Simulation summary

Within transition-state theory on ωB97M-V//r2SCAN+rVV10, the reaction O-H* + HfCl4 → O-HfCl3* + HCl at a full inhibitor layer of (tert-butyl)(dimethylamino)dimethylsilane (bound by SiMe2(tBu)(NMe2) + H* → SiC6H15* + C2H7N; 2.1 per nm²) on a-SiO2 with a surface OH coverage of 4.1 per nm² (1.45 nm² cell, gas at 10 Pa) (remark: not checked against measurements; one patch of a glass that a learned potential made; the slab has a lower form; with estimated vibrations) is found to have an Arrhenius activation energy of the reaction from the adsorbed state at 250 °C of 0.92 eV, a log10 of the first-order rate constant for reaction of the adsorbed species, in s⁻¹, at 250 °C of 4.2, a log10 of the rate constant of the reverse reaction in s⁻¹ at 250 °C of 10.4 and a log10 of the probability of reaction per gas-surface collision at 250 °C of -4.2.
Within transition-state theory on rev-vdW-DF2//r2SCAN+rVV10, the reaction [C6H5N]H* + MoO2(acac)2 → [C6H5N]MoO2(acac)* + Hacac (MoO2(acac)2 = bis(acetylacetonato)dioxomolybdenum) at a full inhibitor layer of aniline (bound by aniline → C6H6N* + ½ H2; 4.5 per nm²), less one molecule per cell, on TiN (100), bare (1.78 nm² cell, gas at 10 Pa) (remark: not checked against measurements; from a constrained structure, not a true saddle; its electronic state is in doubt; the top may be a constrained point on the way into the layer; with estimated vibrations) is found to have an Arrhenius activation energy of the reaction from the adsorbed state at 250 °C of 0.66 eV, a log10 of the first-order rate constant for reaction of the adsorbed species, in s⁻¹, at 250 °C of 5.7, a log10 of the rate constant of the reverse reaction in s⁻¹ at 250 °C of 12.3 and a log10 of the probability of reaction per gas-surface collision at 250 °C of -6.6.
The reaction MoO2Cl2 → MoO2Cl* + Cl* at a full inhibitor layer of acetic acid (bound by AcOH → C2H3O2* + ½ H2; 6.7 per nm²) on bare copper(111) (1.48 nm² cell, gas at 10 Pa) was studied in transition-state theory on r2SCAN+rVV10 (remark: not checked against measurements; from a constrained structure, not a true saddle; the inhibitors move aside, over an unknown barrier; the top may be a constrained point on the way into the layer; with estimated vibrations), where its Arrhenius activation energy of the reaction from the adsorbed state at 400 °C equals 0.47 eV, its log10 of the attempt frequency for reaction from the adsorbed state in s⁻¹ at 400 °C equals 12.6, its log10 of the first-order rate constant for reaction of the adsorbed species, in s⁻¹, at 400 °C equals 9.0, its log10 of the rate constant of the reverse reaction in s⁻¹ at 400 °C equals 5.5 and its log10 of the forward rate per site in s⁻¹ at 400 °C, ignoring the reverse reaction equals -0.3.
Within transition-state theory on r2SCAN+rVV10, the reaction MoCl5 → MoCl5* (between the inhibitors) at a full inhibitor layer of 1-octanethiol (bound by OctSH → C8H17S* + ½ H2; 6.1 per nm²), less one molecule per cell, on bare tungsten(110) (1.48 nm² cell, gas at 10 Pa) (remark: not checked against measurements; from a constrained structure, not a true saddle; the adsorbed precursor is ionized, so this holds only at about one per cell; the inhibitors move aside, over an unknown barrier; the top may be a constrained point on the way into the layer; with estimated vibrations) is found to have an Arrhenius activation energy of the reaction from the adsorbed state at 400 °C of 0.47 eV, a log10 of the attempt frequency for reaction from the adsorbed state in s⁻¹ at 400 °C of 12.2 and a log10 of the first-order rate constant for reaction of the adsorbed species, in s⁻¹, at 400 °C of 8.7.
The reaction Ru(tmm)(CO)3 → Ru(tmm)(CO)2* + CO* (Ru(tmm)(CO)3 = tricarbonyl(trimethylenemethane)ruthenium) at a full inhibitor layer of (dimethylamino)dimethyl(octyl)silane (bound by SiMe2(nOct)(NMe2) → SiC12H28N* + ½ H2; 1.9 per nm²) on bare Ru(0001) (1.57 nm² cell, gas at 10 Pa) was studied in transition-state theory on rev-vdW-DF2//r2SCAN+rVV10 (remark: not checked against measurements; from a constrained structure, not a true saddle; the rate leaves out the wait in a deeper state, so may be far too fast; the top may be a constrained point on the way into the layer; with estimated vibrations), where its Arrhenius activation energy of the reaction from the adsorbed state at 250 °C equals 0.61 eV, its log10 of the first-order rate constant for reaction of the adsorbed species, in s⁻¹, at 250 °C equals 6.2, its log10 of the rate constant of the reverse reaction in s⁻¹ at 250 °C equals -7.9 and its log10 of the probability of reaction per gas-surface collision at 250 °C equals -4.5.
Within transition-state theory on ωB97M-V//r2SCAN+rVV10, the reaction O-H* + Hf(NMe2)4 → O-Hf(NMe2)3* + HNMe2 (Hf(NMe2)4 = tetrakis(dimethylamido)hafnium) on aminated m-HfO2(001) slab carrying bridge-bonded NH2 (3.8 nm⁻²) and bridge-bonded OH (3.8 nm⁻²) (1.06 nm² cell, gas at 10 Pa) (remark: r2SCAN+rVV10 missed its lab check on sticking probabilities; a lower path may exist; crowded by its periodic images; the slab has a lower form) is found to have an Arrhenius activation energy of the reaction from the adsorbed state at 250 °C of 0.35 eV, a log10 of the first-order rate constant for reaction of the adsorbed species, in s⁻¹, at 250 °C of 10.7, a log10 of the rate constant of the reverse reaction in s⁻¹ at 250 °C of 11.4 and a log10 of the probability of reaction per gas-surface collision at 250 °C of 0.0.
Within transition-state theory on optB88-vdW//r2SCAN+rVV10, the reaction Si(nPr)(OMe)3 → C6H15O3Si* + H* (by C-H scission; Si(nPr)(OMe)3 = trimethoxy(propyl)silane) on bare cobalt(0001) (1.47 nm² cell, gas at 10 Pa) (remark: r2SCAN+rVV10 missed its lab check on sticking probabilities) is found to have an Arrhenius activation energy of the reaction from the adsorbed state at 250 °C of 0.77 eV, a log10 of the first-order rate constant for reaction of the adsorbed species, in s⁻¹, at 250 °C of 5.2, a log10 of the rate constant of the reverse reaction in s⁻¹ at 250 °C of 6.3 and a log10 of the probability of reaction per gas-surface collision at 250 °C of -2.5.
Within transition-state theory on optB88-vdW//r2SCAN+rVV10, the reaction O-H* + MoCl5 → O-MoCl4* + HCl on amorphous Si2N2O with 1.7 NH2, 3.4 OH and 3.4 NH per nm² (1.18 nm² cell, gas at 10 Pa) (remark: r2SCAN+rVV10 missed its lab check on sticking probabilities; includes a surface proton's move; its edge-sharing tetrahedra may be unusually reactive; one patch of a glass that a learned potential made; the products lie above the transition state; the saddle may be that of another motion; the slab has a lower form) is found to have an Arrhenius activation energy of the reaction from the adsorbed state at 250 °C of 0.45 eV and a log10 of the first-order rate constant for reaction of the adsorbed species, in s⁻¹, at 250 °C of 9.8.
Within transition-state theory on ωB97M-V//r2SCAN+rVV10, the reaction Ru(acac)(CO)2* + H2 → RuH(CO)2* + Hacac on amorphous Ta2O5 with 4.7 OH per nm², carrying the product of O-H* + Ru(acac)2(CO)2 → O-Ru(acac)(CO)2* + Hacac (1.27 nm² cell, gas at 10 Pa) (remark: not checked against measurements; a lower path may exist; one patch of a glass that a learned potential made; the precursor's own reaction is doubtful; the reference surface relaxed to a lower form; the slab has a lower form) is found to have an Arrhenius activation energy of the reaction from the adsorbed state at 250 °C of 1.66 eV, a log10 of the first-order rate constant for reaction of the adsorbed species, in s⁻¹, at 250 °C of -5.4, a log10 of the rate constant of the reverse reaction in s⁻¹ at 250 °C of 0.7 and a log10 of the probability of reaction per gas-surface collision at 250 °C of -17.7.
The reaction N-H* + MoCl5 → N-MoCl4* + HCl at a full inhibitor layer of phenol (bound by phenol → C6H5O* + H*; 1.7 per nm²), less one molecule per cell, on amorphous Si3N4 surface with 4.3 NH2 nm⁻² and 4.3 NH nm⁻² (1.16 nm² cell, gas at 10 Pa) was studied in transition-state theory on HSE06-D3(BJ)//r2SCAN+rVV10 (remark: not checked against measurements; its edge-sharing tetrahedra may be unusually reactive; its electronic state is in doubt; one patch of a glass that a learned potential made; the slab has a lower form; with estimated vibrations), where its Arrhenius activation energy of the reaction from the adsorbed state at 400 °C equals 0.63 eV and its log10 of the first-order rate constant for reaction of the adsorbed species, in s⁻¹, at 400 °C equals 8.5.
Within transition-state theory on r2SCAN+rVV10, the reaction Si-H* + MoCl5 → Si-Cl* + MoHCl4 at a full inhibitor layer of butanethiol (bound by BuSH + NH2* → C4H9S* + NH3; 3.4 per nm²), less one molecule per cell, on Si(100)-(2×1):NH2,H (one pair per dimer, NH2 confined to one side of the dimer row) (1.18 nm² cell, gas at 10 Pa) (remark: not checked against measurements; an electron may have moved between the precursor and the surface; with estimated vibrations) is found to have an Arrhenius activation energy of the reaction from the adsorbed state at 400 °C of 0.94 eV, a log10 of the attempt frequency for reaction from the adsorbed state in s⁻¹ at 400 °C of 13.4, a log10 of the first-order rate constant for reaction of the adsorbed species, in s⁻¹, at 400 °C of 6.4, a log10 of the rate constant of the reverse reaction in s⁻¹ at 400 °C of 9.1 and a log10 of the probability of reaction per gas-surface collision at 400 °C of -3.5.
Within transition-state theory on optB88-vdW//r2SCAN+rVV10, the reaction MoOF3* + H2 → MoHOF2* + HF on native W oxide modelled as amorphous WO3 at an OH density of 4.1 nm⁻², after the reaction O-H* + MoOF4 → O-MoOF3* + HF (1.46 nm² cell, gas at 10 Pa) (remark: not checked against measurements; one patch of a glass that a learned potential made; the precursor's own reaction is doubtful) is found to have an Arrhenius activation energy of the reaction from the adsorbed state at 250 °C of 1.41 eV, a log10 of the first-order rate constant for reaction of the adsorbed species, in s⁻¹, at 250 °C of -3.4, a log10 of the rate constant of the reverse reaction in s⁻¹ at 250 °C of 12.1, an Arrhenius activation energy of the gaseous product's desorption step, 250 °C of 0.42 eV, a log10 of the desorption rate constant of the gaseous product in s⁻¹ at 250 °C of 11.1 and a log10 of the probability of reaction per gas-surface collision at 250 °C of -16.0.